First-principles data

Pd2B (space group #58), Cd_Pd, sublattice concentration 1/16 by r2SCAN meta-GGA -> lattice constant a 4.628 Å, lattice constant b 5.288 Å, lattice constant c 3.172 Å, mean distance from the doped site to its 3 nearest neighbours 2.408 Å, change in volume per atom 1.918 %
PuH2 (space group Fm-3m), neutral C interstitial, 24-atom cell, H-rich by HSE06 hybrid DFT (remark: not the ground state; doubtful: it includes the strain energy of another functional's geometry) -> formation energy 1.67 eV
LiSb3O8 (space group #14), Pd_Li, sublattice concentration 1/4 by MGGAC (remark: doubtful: the moment doesn't fit the electron count, so bands are partly filled on this k-mesh) -> net spin moment of the cell 1.935 μB, largest spin moment on one atom 1.552 μB
VSe2H (space group #160) by vdW-DF3-opt1 -> volume 14.8 Å³/atom
scheelite-type strontium molybdate, Y_Mo, x_Y = 25% by HSE06 hybrid DFT -> calculated widest gap near the Fermi level 2.087 eV, calculated gap between filled and empty levels 0.842 eV, net spin moment of the cell 3 μB, largest spin moment on one atom 0.865 μB
Cs2NbOCl5 (space group #107) by DD-r²SCANH -> calculated widest gap near the Fermi level 5.280 eV, calculated gap between filled and empty levels 5.280 eV
Hf3MnN (space group Cmcm) by r²SCAN+rVV10 -> formation energy -0.82 eV/atom
CoPtSi (space group #129) by HSE06 hybrid DFT -> calculated band gap 0.00 eV
SrLaGe4 (space group I-4m2), (100) surface, 11.2 Å film by BEEF-vdW -> work function 3.53 eV
Cs3As2Cl9 (space group P-3m1) by WC -> calculated widest gap near the Fermi level 2.625 eV, calculated gap between filled and empty levels 2.625 eV
MnTa2S6 (space group #12) by rVV10 -> mean spacing of the layers 5.990 Å
(010) Ca3Mg2In3 surface (space group #71), 12.3 Å thin film by HSE06 hybrid DFT -> work function 3.33 eV
GaGe2Sb (space group #122) by r2SCAN meta-GGA -> elastic Debye temperature 302.7 K
(10-10) IrRhPd surface (space group #164), 7.0 Å thin film by BEEF-vdW -> density of states within about 0.2 eV of the Fermi level 1.552 states/eV per atom
NbNi4 (space group #74) by r²SCAN+rVV10 -> calculated band gap 0.00 eV
(11-20) ilmenite nickel titanate surface (space group #148), 10.0 Å thin film by r2SCAN meta-GGA (remark: not the ground state) -> net magnetic moment 0.40 μB/atom
cesium dibromoiodide (space group #166) by r²SCAN+SOC -> hole mass (harmonic mean over directions) 1.815 m_e
TiTaGe (space group P31m), neutral Ge vacancy (9-fold site), 27-atom cell by DFT (PBEsol) -> density of states within about 0.4 eV of the Fermi level 0.629 states/eV per atom
In4GaTe3Se2 (space group R-3m) by DFT (PBEsol) -> formation energy -0.32 eV/atom
NaInSe2 (space group #166), Pb_In, sublattice concentration 1/7 by DFT (PBEsol) -> substitution energy 0.98 eV
Zr4Ti2NbN7 (space group #166), C_N (site 3 of 4), x_C = 3.57% by r2SCAN meta-GGA (remark: doubtful: the cells may differ in a second way, such as a distortion that only some of them made, so their differences needn't come from the stated change) -> density of states within about 0.4 eV of the Fermi level 0.356 states/eV per atom
Cr4AgZnTe8 (space group F-43m) by r²SCAN+rVV10 -> density of states within about 0.4 eV of the Fermi level 0.260 states/eV per atom, spin polarisation near the Fermi level 27.46 %, largest spin moment on one atom 3.259 μB
silver aluminum telluride (space group #122), As_Te, sublattice concentration 1/16 by SCAN+rVV10 -> net spin moment of the cell 0.966 μB, largest spin moment on one atom 0.185 μB
Pd4AuCu, (110) film, about 12 Å thick, with Cd for the outermost Au by AM05 (remark: doubtful) -> work function 4.81 eV
Mg3Cd2Zn3O8 (space group #6) by HLE16 -> calculated widest gap near the Fermi level 2.416 eV, calculated gap between filled and empty levels 2.416 eV
Al2InGaP3Sb (space group #38) by r2SCAN meta-GGA -> bulk modulus 74 GPa
BaMgPdAl (space group R3m), (11-20) surface, 6.7 Å film by HSE12s (remark: doubtful: it includes the strain energy of another functional's geometry) -> surface energy 0.72 J/m2
(10-10) strontium phosphide surface (space group #164), 13.2 Å thin film by HISS+SOC -> ionization energy 3.79 eV
Ag2CdSiSSe3 (space group #8), Cu_Cd, sublattice concentration 1/4 by r2SCAN meta-GGA (remark: doubtful: the moment doesn't fit the electron count, so bands are partly filled on this k-mesh) -> net spin moment of the cell 0.687 μB, largest spin moment on one atom 0.208 μB
Ta3Mo5 (space group #65), neutral Mo_Ta (site 1 of 2), 32-atom supercell, Mo-rich conditions by DFT (PBEsol) -> formation energy -0.09 eV
Ba3Ta4O12 (space group #229), Sb_Ta, sublattice concentration 1/8 by r²SCAN+SOC -> density of states within about 0.4 eV of the Fermi level 0.097 states/eV per atom
In6P2As3Sb (space group #156), Sn_P (site 1 of 2), sublattice concentration 1/6 by r²SCAN+SOC (remark: doubtful) -> substitution energy 0.68 eV